Calculated properties

hybrid DFT (HSE06) predicts that the (110) surface of LiB13C2 [Imma] (ending in B over C, from the bulk band edges) has an electron affinity (EA) of 2.73 eV. r2SCAN+rVV10 predicts that C₁₂H₉Ag₃As₂N₂O₁₂ [P1̄, No. 2] has a layer thickness z_max − z_min from atomic coordinates of 15.59 Å, a bulk layer spacing d of 16.79 Å and a minimum interlayer atom–atom distance of 2.26 Å. PBE0 predicts that an Y–C defect pair (Y(Al)–C(Al)) in alpha-Al₂O₃ [R3̄c, No. 167] (remark: the host may rearrange around C_Al–Y_Al(+3)) has a complex binding energy ((C(Al)–Y(Al)) (q = +3) formed from C(Al) (q = +2) + Y(Al) (q = +1), energy cost of separating the pair) of 0.48 eV. DFT (r2SCAN) gives the (110) surface of Ca3VN3 [Cmcm] (ending in Ca over N and Ca, from the bulk band edges) an electron affinity (EA) of 1.18 eV. DD-RSH-CAM gives interstitial Al in Ru3Al2Si3 [P-1] a (+/3+) level relative to the valence band maximum of 0.16 eV and a (+/3+) level's depth below the conduction band minimum of 0.26 eV. r2SCAN with HSE06 band edges predicts that an As vacancy in AsP₃Si₂Zn₂ [C2, No. 5] (in the growth regime where the defect forms most readily) has a ΔH_f (E_F = E_VBM + E_g/2) of 2.52 eV. DFT (r2SCAN) predicts that Mnᵢ migration in 3C-CSi (+2 charge state, unpaired electrons: 5) has a migration barrier in all three dimensions of 2.60 eV. r2SCAN+U gives a (001) slab of MnO₆Sr₂Te [I4/m, No. 87] (terminated by half a plane of Sr, with O beneath, from the bulk band edges) an electron affinity (EA) of 1.45 eV.